- CaLaRu4 (F-43m, No. 216): PBE total magnetic moment per atom 0.23 μB per atom
- C2NS2Cl3 (P-1): PBE+D3 total magnetic moment per atom 0.00 μB per atom
- LaLiMnTe3 (P6322, No. 182): r²SCAN total magnetic moment per atom 0.00 μB per atom
- CsLi2FeF6 (Imm2): r2SCAN+U total magnetic moment per atom 0.00 μB per atom
- Co3Cs4FeO8 (Cm, No. 8): r2SCAN+U total magnetic moment per atom 0.00 μB per atom
- Cs2CoMnO4 (I-4): r²SCAN total magnetic moment per atom 0.00 μB per atom
- BePSc (P4/nmm, No. 129): r²SCAN total magnetic moment per atom 0.00 μB per atom
- LaSbTe (I4/mmm, No. 139): PBE total magnetic moment per atom 0.00 μB per atom
- Mg3NSb (P63/mmc, No. 194): r²SCAN (remark: the magnetic order is undecided) total magnetic moment per atom 0.03 μB per atom
- Ba3Se7Th (Imm2, No. 44): r²SCAN total magnetic moment per atom 0.00 μB per atom
- Bi2F3MnO3 (Cc, No. 9): r2SCAN+rVV10 total magnetic moment per atom 0.00 μB per atom
- CuF6K2Ni (I4/mmm, No. 139): r²SCAN total magnetic moment per atom 0.10 μB per atom
- Ca2MnO6Te (R-3, No. 148): r2SCAN+U total magnetic moment per atom 0.00 μB per atom
- IrRhV2 (Pmmm, No. 47): r²SCAN total magnetic moment per atom 0.00 μB per atom
- BaSe6Ta2W (P6322, No. 182): r2SCAN+rVV10 total magnetic moment per atom 0.00 μB per atom
- Ag4Li2O3 (C2/m, No. 12): r²SCAN total magnetic moment per atom 0.00 μB per atom
- AlSbO3 (R-3): optB86b-vdW total magnetic moment per atom 0.00 μB per atom
- HfFe6Al6 (C2/m): r²SCAN total magnetic moment per atom 0.97 μB per atom
- Ba(OH)Cl·H2O (P21/m, No. 11): r²SCAN total magnetic moment per atom 0.00 μB per atom
- O2P (Cm, No. 8): r²SCAN total magnetic moment per atom 0.00 μB per atom
- La2AgRuO6 (P21/c): r²SCAN total magnetic moment per atom 0.00 μB per atom
- CaHfLi2O4 (I-4m2, No. 119): PBEsol total magnetic moment per atom 0.00 μB per atom
- NaSi (C2/c, No. 15): r²SCAN total magnetic moment per atom 0.00 μB per atom
- Te2Cl (Cm): r2SCAN+rVV10 total magnetic moment per atom 0.00 μB per atom